Simulation summary

crystal & system & theory & remark & bond length d(O-Ta) [Å] & d(H···A) of the H-bond accepted from N [Å] \\
\hline
a-Ta₂O₅ with OH coverage of 4.7 nm⁻² & surface O atom (bonded to Ta; accepting an H bond from N; 0.4 Å below the adsorbate-free surface's top heavy atom) beside the adsorbed product of the step O-Zr(NMe2)3* + H2O → O-Zr(NMe2)2(OH)* + HNMe2 (earlier: Zr(NMe2)4 binds at O-H and loses NMe2 as HNMe2), surface coverage 0.79 nm⁻² & r2SCAN+rVV10 & one small patch, and a learned potential made the glass; the surface is metastable, as it has a lower form; one NMe2 had taken a further hydrogen beforehand, which the equation doesn't show; the product may have lower forms & 1.75 & 2.00 \\